Simulation summary

LDA predicts that CdGeSe2 [P4mm] (on the lattice of CdSnSe2) has a density of states within about 0.2 eV of the Fermi level of 0.251 states/eV per atom and a mean Fermi velocity of 4.431 10⁵ m/s.
LDA gives hexagonal ordered InGa0.5Al0.5O3 [P-6m2] (-1.5% uniaxial strain along [11-20]) a volume of 10.9 Å³/atom.
HSE03 predicts that a sheet of B2PN has an ionization energy of 5.34 eV.
PBE predicts that trigonal Ta2N [P-31m] (+2.4% uniaxial strain along [0001], other dimensions held) has a density of states within about 0.2 eV of the Fermi level of 0.371 states/eV per atom and a uniaxial stress, positive in tension of 10.27 GPa.